Computed values

r²SCAN gives an In atom (bonded to 5 O and 1 H; to 5 O without the defect; 1.88 Å from the defect) at interstitial H (charge -1; as H on metal; nearest metals In at 1.9 Å, In at 1.9 Å, Ga at 2.7 Å, Ga at 2.8 Å and Ga at 3.3 Å) in amorphous In-Ga-O with In:Ga = 1:2 (remark: such values missed their lab check, which had only other elements; a learned potential made the glass; usually not the lowest form at this charge) a ¹¹⁵In NQCC (C_Q) of 227 MHz and an asymmetry parameter of the nuclear quadrupole interaction of 0.64.
HSE06-D3//r²SCAN+rVV10 predicts that HfCp2Me2 adsorbed on Si(100)-(2×1), with one Cl on each dimer atom (coverage 0.85 per nm², reacted: split into HfC11H13Cl (with Cl from the surface, unbound) and CH3 (on Si), 1 Hf-C bond opened) (remark: not checked against measurements; other products may be lower) has a reactive adsorption energy relative to the gas-phase molecule (negative = exothermic) of -2.01 eV.
LDA predicts that rutile TiO₂ with 1 Ti replaced by Y and 1 interstitial lithium in a supercell of 8 formula units (configuration: lowest energy found, geometry: stress-free, space group: P1, axes: ideal rutile with a ≤ b, single domain, 0 K, fixed strain) (remark: the same calculation in r2SCAN+rVV10 missed its lab check; the cell is polar, so this may be a frozen ferroelectric's response; undoped rutile TiO2 comes out much too soft) has a relative permittivity εr in the c direction from the D–E chord between ±1 MV/cm of 77.6, an induced polarization P_ind at E = 1 MV/cm (along c, stiffer polarity) of 6.44 μC cm⁻², a stored energy density at 1 MV/cm along c (stiffer field polarity) of 3.15 J/cm³, a P(1 MV/cm) − P(0) along c in the softer sense of 7.14 μC cm⁻² and an electrostatic energy density stored under a field of 1 MV/cm applied in the softer sense of the c axis of 3.64 J/cm³.
harmonic transition-state theory on optB88-vdW//rev-vdW-DF2 gives the decomposition of surface-bound SiH₃OH to surface-bound SiH₂OH and hydrogen adatom on Mo(110) (remark: the same calculation in rev-vdW-DF2 missed its lab check on barriers; it probably has a faster way to split) a log10(k1/s⁻¹), forward step, T = 200 °C of 11.2, a log10(k1/s⁻¹), forward step, T = 300 °C of 11.4, a log10(k1/s⁻¹), forward step, T = 400 °C of 11.5, a 300 °C reverse rate constant per site at unit coverages, log10(k/s⁻¹) of 8.1 and a log₁₀ of the surface reaction probability per collision from the gas phase at 300 °C of 0.0.
r²SCAN gives an O atom (neighbours Zn at 1.95 Å (which has 3 O), Zn at 1.95 Å (4 O), Zn at 2.09 Å (5 O), In at 2.10 Å (5 O); 2.7 Å from the defect) at an O vacancy holding two H (charge 0; as two H on metals; the missing O was bonded to 1 In, 1 Ga and 1 Zn; nearest metals Zn at 2.1 Å, In at 2.1 Å, Zn at 2.7 Å, Ga at 3.0 Å and Ga at 3.1 Å) in InGaZnO₄ (amorphous, quench rate = 3 K/ps) (remark: not checked against measurements; a learned potential made the glass; with the core hole its sign may differ) an initial-state O 1s core-level shift (CLS) from the mean O binding energy in the defect-free film of -0.42 eV and an O 1s binding energy shift without final-state effects, relative to the same atom in the absence of the defect of -0.65 eV.
r²SCAN + T-matrix and Boltzmann transport gives interstitial Cu in wurtzite GaN (P63mc) (charge +1, no free-carrier scattering, 1e20 defects/cm³, averaged over directions) (remark: this method missed its lab check on dopants that give free carriers; the defect's scattering is probably a little low) a lattice thermal conductivity κL at 300 K for a boundary mean free path of 20 nm of 15.4 W/mK, a lattice thermal conductivity κL at 300 K for a boundary mean free path of 100 nm of 32.2 W/mK and a lattice thermal conductivity κL at 300 K for a boundary mean free path of 1000 nm of 59.4 W/mK.
RPBE//rev-vdW-DF2 predicts that cyclo[C(CH₂CH₂)CH(O)CHCHCHCH]_ad + O_ad → cyclo[C(CH₂CH)CH(O)CHCHCHCH]_ad + OH_ad on the (10-11) surface of Ru has a barrier height from the separately adsorbed reactants of 1.30 eV.
HSE06 (partly with r²SCAN force constants) + T-matrix and Boltzmann transport predicts that N_O in rutile tin(IV) oxide (charge state -1, free-carrier scattering neglected, defect concentration 1 × 10²⁰ cm⁻³, directionally averaged) (remark: the same calculation in r2SCAN missed its lab check on dopants that give free carriers; the defect's scattering is probably a little low) has a lattice thermal conductivity κL at 300 K for a boundary mean free path of 20 nm of 11.8 W/mK, a lattice thermal conductivity κL at 300 K for a boundary mean free path of 100 nm of 22.6 W/mK and a lattice thermal conductivity κL at 300 K for a boundary mean free path of 1000 nm of 36.0 W/mK.
HSE06 predicts that regular O site near the interface between amorphous In₂O₃ and amorphous HfO₂ on top of it (2.4 Å into the amorphous In2O3 from interface 1, total charge +1, reaction: O-H → H on another O, sought towards the channel's middle) (remark: one path at one site in one model; not checked against measurements) has a forward reaction barrier of 0.32 eV, an Ea,rev of 1.56 eV and an energy of reaction (final minus initial state) of -1.24 eV.
optB88-vdW//rev-vdW-DF2 gives the reaction Ti(N(CH3)2)2(Cp)* → Ti(N(CH3)2)2* + (Cp)* on Si-terminated TiSi(210) (axes b < c < a) (remark: this method puts whole depositions too far uphill) a ΔrE for separately adsorbed species of 0.29 eV.
PBEsol on r²SCAN geometries predicts that one impact of a neutral 25 eV Ar atom on bare Si0.5Ge0.5(100), with buckled dimers (p(2×2)) (incident along the normal, aimed at a point 0.1 Å from the highest atom, which is Ge, on a line that passes 0.09 Å from Ge at the top and 1.84 Å from Ge 1.7 Å below the top, slab at 0 K) (remark: not checked against measurements; a longer run might end differently; one trajectory, not a mean) has a total-energy difference, final state (relaxed slab, departed species at rest) minus initial state (undisturbed slab, free projectile) of 2.55 eV.
B2GP-PLYP-D3(BJ)//ωB97X-D3(BJ) predicts that the gas-phase dissociative electron attachment e⁻ + WPhCl5 → WCl5 + Ph⁻ (remark: not checked against measurements) has a reaction threshold energy from thermochemistry at 0 K of 0.76 eV.
PBEsol predicts that a cluster of 2 Ag atoms on the bare (0001) surface of α-Al₂O₃ (no reaction with the surface) (remark: the same calculation in r2SCAN+rVV10 missed its lab check; the flat form isn't level) has an energy of the heaped or upright form less the flat-lying form of 0.76 eV.
B2GP-PLYP-D3(BJ)//ωB97X-D3(BJ) predicts that gaseous Cu(acac)(CO) (name: (acetylacetonato)(carbonyl)copper) (remark: not checked against measurements; the ion is at best metastable) has an adiabatic electron affinity (AEA) of -0.24 eV and an anion vertical electron detachment energy (VEDE) of 0.21 eV.
PBEsol predicts that randomly distributed substitutional Al on W sites in wolfram (Im-3m, cubic) (6.0 defects per 100 lattice sites) has a g(EF), electronic density of states per atom at the Fermi level of 0.42 states/(eV atom).
HSE06-D3(BJ)//r²SCAN+rVV10 gives the etch step (*N)2(*NH)Si(NH2) + H2O(g) → (*N)2(*NH)Si(OH) + NH3(g) (H2O replacing NH2) on β-Si₃N₄(0001) surface with 6.0 NH₂ and 6.0 NH groups per nm² (1.50 nm² surface cell) (remark: not checked against measurements) a binding energy of the reactant on the surface before reaction (negative if bound) of -0.41 eV, an energy of the separated products relative to the separated reactants of -0.67 eV, a reaction energy from the separated reactants to the adsorbed products, before desorption of -0.92 eV and a reaction energy of the product desorption step of 0.25 eV.